Calculated properties

According to r²SCAN, Bi₂MnBa₂ (space group Ibam) has a magnetic moment of 0.0 μB per atom.
At the r²SCAN level, LaZn5 (space group P6/mmm) shows a magnetic moment of 0.0 μB per atom.